With r2SCAN meta-GGA, we obtain for an In atom (bonded to 6 O; 3.39 Å from the defect) at an O vacancy (charge +2; the missing O was bonded to 2 In, 1 Ga and 1 Zn; nearest metals Ga at 2.1 Å, In at 2.4 Å, Zn at 2.6 Å, In at 2.8 Å and Zn at 3.2 Å) in amorphous form of InGaZnO4 (remark: such values missed their lab check, which had only other elements; a learned potential made the glass; includes a lasting rearrangement of the glass) a quadrupole coupling C_Q of ¹¹⁵In of 232 MHz and a field-gradient asymmetry η of 0.37.